{"formula": "MoS2", "case": "sheet, -2% uniaxial strain along a shortest lattice vector", "xc": "GFN1-xTB (tight binding)", "lowest optical phonon at the zone centre (negative if imaginary) [cm⁻¹]": 241.4}